Calculated properties

- AgCd2GaO4 in I-42m, No. 121, hole transport: r2SCAN+SOC (remark: The undoped crystal's own electrons and holes change the coefficient by 10 μV/K or more up to 10²⁰ per cm³ at 300 K, up to 10²¹ at 600 K and up to 10²¹ at 900 K, and the second set's often at heavier doping and lower temperature too. Those values, of which some even have their sign reversed, hang on the overlap, and on giving electrons and holes the same relaxation time. r2SCAN can close a real gap. HSE06 gives these bands a gap of 1.07 eV) maximum power factor divided by relaxation time at 300 K 25 ×10¹⁰ W/(m K² s), maximum power factor divided by relaxation time at 600 K 29 ×10¹⁰ W/(m K² s), maximum power factor divided by relaxation time at 900 K 17 ×10¹⁰ W/(m K² s)
- Zn4P6N12Se in I-43m, holes: r2SCAN+SOC maximum power factor divided by relaxation time at 300 K 21 ×10¹⁰ W/(m K² s), maximum power factor divided by relaxation time at 600 K 28 ×10¹⁰ W/(m K² s), maximum power factor divided by relaxation time at 900 K 29 ×10¹⁰ W/(m K² s)
- Na5GaGe2 in P2_1/m, No. 11, hole transport: HSE06+SOC maximum power factor per unit relaxation time (PF/τ) for Seebeck magnitudes ≥ 100 μV/K at 300 K 10 ×10¹⁰ W/(m K² s)
- Ba2Ta2O7 in Imma, No. 74, hole transport: HSE06+SOC maximum power factor divided by relaxation time at 300 K 13 ×10¹⁰ W/(m K² s), maximum power factor divided by relaxation time at 600 K 18 ×10¹⁰ W/(m K² s), maximum power factor divided by relaxation time at 900 K 22 ×10¹⁰ W/(m K² s)
- SrSnF6 in Fm-3m, No. 225, hole transport: r2SCAN+SOC (remark: The holes are so heavy that they may hop rather than move in bands, which the calculation assumes) maximum power factor divided by relaxation time at 300 K 21 ×10¹⁰ W/(m K² s), maximum power factor divided by relaxation time at 600 K 21 ×10¹⁰ W/(m K² s), maximum power factor divided by relaxation time at 900 K 19 ×10¹⁰ W/(m K² s)
- Rb2Li14Pb3O14 in Immm, No. 71, conduction electrons: r2SCAN+SOC maximum power factor divided by relaxation time at 300 K 3.1 ×10¹⁰ W/(m K² s), maximum power factor divided by relaxation time at 600 K 8.4 ×10¹⁰ W/(m K² s), maximum power factor divided by relaxation time at 900 K 14 ×10¹⁰ W/(m K² s)
- HfZnPN in R-3m, holes: r2SCAN+SOC (remark: The undoped crystal's own electrons and holes change the coefficient by 10 μV/K or more up to 10¹⁹ per cm³ at 600 K and up to 10²⁰ at 900 K, and the second set's often at heavier doping and lower temperature too. Those values hang on the gap, and on giving electrons and holes the same relaxation time. r2SCAN usually makes a gap too narrow. HSE06 gives these bands a gap of 0.78 eV) maximum power factor divided by relaxation time at 300 K 7.3 ×10¹⁰ W/(m K² s), maximum power factor divided by relaxation time at 600 K 20 ×10¹⁰ W/(m K² s), maximum power factor divided by relaxation time at 900 K 31 ×10¹⁰ W/(m K² s)
- YAgS2 in P3m1, No. 156, hole transport: HSE06+SOC maximum power factor divided by relaxation time at 300 K 19 ×10¹⁰ W/(m K² s), maximum power factor divided by relaxation time at 600 K 43 ×10¹⁰ W/(m K² s), maximum power factor divided by relaxation time at 900 K 72 ×10¹⁰ W/(m K² s)